* monoclinic HfO2 [P21/c], Os on Hf's site, charge +1, spin 3/2, about C1 symmetry: DD-PBE0 on HSE06 geometries total hafnium spin population 0.05 electrons, total oxygen spin population 0.83 electrons, total osmium spin population 2.11 electrons